Computed values

When an In atom (with a share of the trapped electrons; neighbours O at 2.10, 2.14, 2.26, 2.29 and 2.61 Å; nearest metal Zn at 2.87 Å; 1.84 Å from the defect) at an O vacancy with one H 2.3 Å away (charge -1; as H on metal; the missing O was bonded to 2 In and 2 Zn; the metals nearest to the vacant site are Zn at 1.6 Å, In at 1.8 Å, Zn at 1.9 Å, In at 2.3 Å and Ga at 3.4 Å) in melt-quenched amorphous InGaZnO₄ (quench rate 270 K/ps) is calculated with HSE06 ΔSCF on r2SCAN geometries (remark: not checked against measurements; a learned potential made the glass; it may ionize in a larger cell; metals trap two of the electrons, and in HSE06 such forms are almost never as stable as charge +1; without the cell's charged background, about 0.2 eV higher per unit of positive charge), the In 3d chemical shift in binding energy, referenced to the average of all In sites in the defect-free film is -0.77 eV. We ran r2SCAN ΔSCF on an In atom (with a share of the trapped electrons; neighbours O at 2.09, 2.21, 2.30 and 2.38 Å; nearest metal In at 3.06 Å; 1.84 Å from the defect) at an O vacancy with one H 2.8 Å away (charge -1; as H on metal; the missing O was bonded to 4 In; the metals nearest to the vacant site are In at 1.8 Å, In at 2.1 Å, In at 2.1 Å, In at 2.6 Å and In at 3.7 Å) in In₂O₃ in the amorphous state (remark: not checked against measurements; a learned potential made the glass; it may ionize in a larger cell; metals trap two of the electrons, and in HSE06 such forms are almost never as stable as charge +1; without the cell's charged background, about 0.2 eV higher per unit of positive charge) and found that its In 3d chemical shift in binding energy, referenced to the average of all In sites in the defect-free film is -0.38 eV. We ran r2SCAN ΔSCF on an In atom (neighbours O at 2.05, 2.10, 2.11, 2.12 and 2.32 Å; nearest metal In at 3.08 Å; 2.45 Å from the defect) at an O vacancy (charge +2; the missing O was bonded to 2 In and 1 Ga; nearest metals Ga at 2.3 Å, In at 2.5 Å, In at 2.5 Å, Ga at 2.6 Å and In at 2.9 Å) in indium gallium oxide (amorphous, 3 In per 1 Ga) (remark: not checked against measurements; a learned potential made the glass; without the cell's charged background, about 0.2 eV higher per unit of positive charge) and found that its In 3d chemical shift in binding energy, referenced to the average of all In sites in the defect-free film is 0.79 eV. We ran r2SCAN ΔSCF on an In atom (with a share of the trapped electrons; neighbours O at 2.13, 2.19 and 2.36 Å; nearest metal Zn at 2.66 Å; 3.1 Å from the defect) at interstitial H (charge -1; as a hydroxyl; nearest metals Zn at 2.3 Å, Zn at 2.6 Å, In at 2.7 Å, In at 2.7 Å and In at 3.0 Å) in indium zinc oxide (amorphous, 5 In per 1 Zn) (remark: not checked against measurements; a learned potential made the glass; it may ionize in a larger cell; metals trap two of the electrons, and in HSE06 such forms are almost never as stable as charge +1; includes a lasting rearrangement of the glass; without the cell's charged background, about 0.2 eV higher per unit of positive charge) and found that its In 3d chemical shift in binding energy, referenced to the average of all In sites in the defect-free film is -0.25 eV. We ran HSE06 ΔSCF on r2SCAN geometries on an In atom (neighbours O at 2.14, 2.15, 2.17, 2.21 and 2.21 Å; H at 1.87 Å; nearest metal Ga at 3.08 Å; 1.87 Å from the defect) at an O vacancy holding one H (charge +1; as H on metal; the missing O was bonded to 2 In and 1 Ga; nearest metals In at 1.9 Å, In at 2.1 Å, Ga at 2.7 Å, Ga at 3.1 Å and Ga at 3.4 Å) in amorphous InGaZnO_x (In/Ga/Zn molar ratio 3/2/1) (remark: not checked against measurements; a learned potential made the glass; without the cell's charged background, about 0.2 eV higher per unit of positive charge) and found that its In 3d chemical shift in binding energy, referenced to the average of all In sites in the defect-free film is -0.14 eV. When an In atom (neighbours O at 2.07, 2.09, 2.13, 2.16 and 2.17 Å; nearest metal Zn at 3.21 Å; 2.67 Å from the defect) at interstitial H (charge +1; as a hydroxyl; nearest metals In at 2.7 Å, In at 2.7 Å, In at 2.9 Å, Zn at 3.1 Å and In at 3.1 Å) in amorphous InGaZnO_x (In/Ga/Zn molar ratio 10/1/1) is calculated with LAK ΔSCF on r2SCAN geometries (remark: not checked against measurements; a learned potential made the glass; without the cell's charged background, about 0.2 eV higher per unit of positive charge), the In 3d chemical shift in binding energy, referenced to the average of all In sites in the defect-free film is 0.08 eV. When an In atom (with a share of the trapped electrons; neighbours O at 2.20, 2.20, 2.26, 2.27 and 2.42 Å; nearest metal In at 2.84 Å; 3.72 Å from the defect) at interstitial H (charge -1; as a hydroxyl; nearest metals In at 2.5 Å, In at 2.6 Å, In at 2.7 Å, Ga at 2.8 Å and Ga at 3.1 Å) in indium gallium oxide (amorphous, 2 In per 1 Ga) is calculated with r2SCAN ΔSCF (remark: not checked against measurements; a learned potential made the glass; metals trap two of the electrons, and in HSE06 such forms are almost never as stable as charge +1; includes a lasting rearrangement of the glass; without the cell's charged background, about 0.2 eV higher per unit of positive charge), the In 3d chemical shift in binding energy, referenced to the average of all In sites in the defect-free film is -0.18 eV. When an In atom (neighbours O at 2.04, 2.15, 2.17, 2.19, 2.22 and 2.35 Å; nearest metal Ga at 2.99 Å) in amorphous In-Ga-Zn oxide (In:Ga:Zn = 1:4:1) (defect-free, quenched sample 6) is calculated with HSE06 ΔSCF on r2SCAN geometries (remark: not checked against measurements; a learned potential made the glass), the In 3d chemical shift in binding energy, referenced to the average of all In sites in the defect-free film is -0.39 eV. When an In atom (neighbours O at 2.14, 2.23, 2.24, 2.24 and 2.42 Å; H at 1.81 Å; nearest metal Zn at 3.01 Å; 1.8 Å from the defect) at an O vacancy with one H 2.1 Å away (charge -1; as H on metal; the missing O was bonded to 3 In; the metals nearest to the vacant site are In at 1.8 Å, In at 2.1 Å, In at 2.5 Å, In at 3.7 Å and In at 3.7 Å) in amorphous In-Ga-Zn oxide (In:Ga:Zn = 3:1:2) is calculated with HSE06 ΔSCF on r2SCAN geometries (remark: not checked against measurements; a learned potential made the glass; the structure isn't a minimum in HSE06; it may ionize in a larger cell; metals trap two of the electrons, and in HSE06 such forms are almost never as stable as charge +1; without the cell's charged background, about 0.2 eV higher per unit of positive charge), the In 3d chemical shift in binding energy, referenced to the average of all In sites in the defect-free film is -0.20 eV. When an In atom (bonded to 5 O at 2.05 to 2.25 Å; 2.4 Å from the defect's centre; 4.4 Å into the amorphous In3GaZn2O8 from the interface) at interstitial H (charge +1; 6.2 Å into the amorphous In3GaZn2O8 from the interface) in a stack of amorphous HfO₂ on an amorphous In₃GaZn₂O₈ substrate is calculated with PBEsol ΔSCF on HSE06 geometries (remark: atoms' shifts narrowly missed their lab check; one small model of the interface), the In 3d chemical shift from the average binding energy in the bulk-like region of the amorphous In₃GaZn₂O₈ in the absence of the defect is 0.40 eV, the indium 3d chemical shift excluding final-state screening, referred to the average photoemission line inside the amorphous In₃GaZn₂O₈ film without the defect is 0.46 eV and the ΔBE(In 3d), final-state component, w.r.t. avg. BE inside defect-free a-In₃GaZn₂O₈ is -0.06 eV. We ran LAK ΔSCF on r2SCAN geometries on an In atom (with a share of the trapped electrons; neighbours O at 2.19, 2.22, 2.26 and 2.27 Å; nearest metal In at 2.85 Å; 2.15 Å from the defect) at an O vacancy (charge 0; the missing O was bonded to 3 In and 1 Zn; nearest metals In at 2.0 Å, In at 2.1 Å, In at 2.5 Å, Zn at 2.8 Å and In at 3.0 Å) in indium zinc oxide (amorphous, 2 In per 1 Zn) (remark: not checked against measurements; a learned potential made the glass; it may ionize in a larger cell) and found that its In 3d chemical shift in binding energy, referenced to the average of all In sites in the defect-free film is -0.27 eV. When an In atom (neighbours O at 2.05, 2.07, 2.14, 2.24, 2.33 and 2.60 Å; nearest metal Zn at 2.98 Å) in amorphous InGaZnO_x (In/Ga/Zn molar ratio 1/3/6) (pristine, quenched model 5) is calculated with HSE06 ΔSCF on r2SCAN geometries (remark: not checked against measurements; a learned potential made the glass), the In 3d chemical shift in binding energy, referenced to the average of all In sites in the defect-free film is 0.41 eV. We ran LAK ΔSCF on r2SCAN geometries on an In atom (with a share of the trapped electrons; neighbours O at 2.09, 2.14 and 2.15 Å; nearest metal In at 2.89 Å; 2.1 Å from the defect) at an O vacancy holding one H (charge -1; as H on metal; the missing O was bonded to 4 In; nearest metals In at 2.1 Å, In at 2.1 Å, In at 2.5 Å, In at 2.6 Å and In at 2.8 Å) in amorphous InGaZnO_x (In/Ga/Zn molar ratio 3/1/1) (remark: not checked against measurements; a learned potential made the glass; it may ionize in a larger cell; metals trap two of the electrons, and in HSE06 such forms are almost never as stable as charge +1; without the cell's charged background, about 0.2 eV higher per unit of positive charge) and found that its In 3d chemical shift in binding energy, referenced to the average of all In sites in the defect-free film is -0.93 eV.